{"compound": "dreyerite (BiVO4)", "system": "(100) plane strained biaxially by +0.8%", "method": "DFT-PBEsol", "hole conductivity effective mass (directional harmonic mean) [m_0]": 0.788, "total energy per atom referenced to zero strain [meV per atom]": 1.383, "avg. in-plane stress (+ = tension) [GPa]": 2.189}